Computed values

compound  symmetry  theory  remark  result
Im-3m Na(110) on Pm-3m LaPb3(111)  -  r²SCAN+rVV10  -  ideal work of separation (W_sep) 0.790 J/m²; minimum atom–atom distance between film and substrate 3.11 Å; contact potential difference Φ(Na) − Φ(LaPb3) -0.738 eV
orthorhombic BiVO4(010) on a trigonal La2O3(01-11) substrate  -  r²SCAN+rVV10  -  ideal work of separation (W_sep) 0.842 J/m²; minimum atom–atom distance between film and substrate 2.17 Å; interface dipole (ID) 1.69 eV
cubic Xe(110)/orthorhombic Rb2PtS2(011) heterojunction  -  r²SCAN+rVV10 with HSE06 band edges  -  valence band offset ΔEv (positive if lower in Rb2PtS2) -4.60 eV; conduction band offset ΔEc (positive if lower in Rb2PtS2) -0.0388 eV
orthorhombic HfTa3Si2  Fmm2  DFT-r2SCAN  -  ΔHf -0.6 eV atom⁻¹
cubic LaRu2(100) on a hexagonal MgTe(11-20) substrate  -  r²SCAN+rVV10  this method failed a lab check: work of separation  ideal work of separation (W_sep) 1.46 J/m²
cubic LaRh2(111) on a hexagonal MoS2(0001) substrate  -  r²SCAN+rVV10  -  minimum atom–atom distance between film and substrate 2.36 Å; interface dipole (ID) -1.77 eV
tetragonal Ba4As2O(001) on a rhombohedral NaNO3(10-14) substrate  -  r²SCAN+rVV10  -  ideal work of separation (W_sep) 0.441 J/m²; minimum atom–atom distance between film and substrate 2.75 Å; interface dipole (ID) -0.581 eV
monoclinic AlGa3N4(010) [wurtzite (11-20)] on a monoclinic Ta2O5(110) substrate  -  r²SCAN+rVV10  -  ideal work of separation (W_sep) 1.44 J/m²; minimum atom–atom distance between film and substrate 1.88 Å; interface dipole (ID) 0.563 eV
rhombohedral Ga2O3(01-12)/rhombohedral MgTiO3(01-12) heterojunction, lattice match 2  -  r²SCAN+rVV10 with HSE06 band edges  -  valence band offset ΔEv (positive if lower in MgTiO3) 0.210 eV; conduction band offset ΔEc (positive if lower in MgTiO3) -0.422 eV
hexagonal WS2(0001)/thortveitite-type In2Si2O7(110) heterojunction  -  r²SCAN+rVV10 with HSE06 band edges  -  valence band offset ΔEv (positive if lower in In2Si2O7) 3.05 eV; conduction band offset ΔEc (positive if lower in In2Si2O7) -0.220 eV
ferroelectric orthorhombic ZrO2(110)/monoclinic SrBi2O4(100) heterojunction  -  r²SCAN+rVV10 with HSE06 band edges  -  valence band offset ΔEv (positive if lower in SrBi2O4) -0.399 eV; conduction band offset ΔEc (positive if lower in SrBi2O4) 1.57 eV
L21 Co2FeAl(110) on a rhombohedral LiPb(01-12) substrate  -  r²SCAN+rVV10  -  ideal work of separation (W_sep) 1.86 J/m²; minimum atom–atom distance between film and substrate 2.54 Å; contact potential difference Φ(Co2FeAl) − Φ(LiPb) 0.947 eV
hexagonal Zr(10-11) on a cubic PbSe(100) substrate, lattice match 3  -  r²SCAN+rVV10  this method failed a lab check: work of separation  ideal work of separation (W_sep) 2.64 J/m²
WC-type MoP(10-11) on an orthorhombic Hf3AlN(010) substrate  -  r²SCAN+rVV10  -  ideal work of separation (W_sep) 5.33 J/m²; minimum atom–atom distance between film and substrate 2.45 Å; contact potential difference Φ(MoP) − Φ(Hf3AlN) 0.0469 eV
cubic BaSnO3(100)/cubic Ge(110) heterojunction, lattice match 4  -  r²SCAN+rVV10 with HSE06 band edges  -  valence band offset ΔEv (positive if lower in Ge) -3.01 eV; conduction band offset ΔEc (positive if lower in Ge) -1.10 eV
P-62m CaP(10-10) on Fd-3m Ge(110)  -  r²SCAN+rVV10  -  ideal work of separation (W_sep) 1.67 J/m²; minimum atom–atom distance between film and substrate 2.48 Å; interface dipole (ID) -2.24 eV
tetragonal K2HgO2(001)/cubic InP(100) heterojunction  -  r²SCAN+rVV10 with HSE06 band edges  -  valence band offset ΔEv (positive if lower in InP) -0.673 eV; conduction band offset ΔEc (positive if lower in InP) 1.23 eV
trigonal Nd2O2Se(0001) on a tetragonal Li2CN2(101) substrate  -  r²SCAN+rVV10  -  ideal work of separation (W_sep) 0.869 J/m²; minimum atom–atom distance between film and substrate 1.86 Å; interface dipole (ID) 0.527 eV
P63/mmc NiAs(10-11) on P63/mmc Mg(10-10)  -  r²SCAN+rVV10  -  ideal work of separation (W_sep) 1.69 J/m²; minimum atom–atom distance between film and substrate 2.46 Å; contact potential difference Φ(NiAs) − Φ(Mg) 1.35 eV
bcc Na(100) on a tetragonal TiAlN2(001) [rock salt (100)] substrate  -  r²SCAN+rVV10  -  ideal work of separation (W_sep) 0.577 J/m²; minimum atom–atom distance between film and substrate 2.69 Å; contact potential difference Φ(Na) − Φ(TiAlN2) 1.01 eV
trigonal Te(10-10)/orthorhombic GeSe(100) heterojunction  -  r²SCAN+rVV10 with HSE06 band edges  -  valence band offset ΔEv (positive if lower in GeSe) 0.337 eV; conduction band offset ΔEc (positive if lower in GeSe) -0.583 eV
cubic SiC2N4(100)/tetragonal SnO2(110) heterojunction, lattice match 2  -  r²SCAN+rVV10 with HSE06 band edges  -  valence band offset ΔEv (positive if lower in SnO2) 1.75 eV; conduction band offset ΔEc (positive if lower in SnO2) 4.46 eV
1L-ZrSe2 in contact with TaN(100)  -  r²SCAN+rVV10 with HSE06 band edges  this method failed a lab check: a barrier's change between two contacts, against spectra  n-type barrier height 0.230 eV; p-type barrier height 0.812 eV
fcc Cu(111) contact on rhombohedral LiNbO3(11-20)  -  r²SCAN+rVV10 with HSE06 band edges  this method failed a lab check: a barrier's change between two metals on one substrate  n-type barrier height 0.897 eV; p-type barrier height 4.14 eV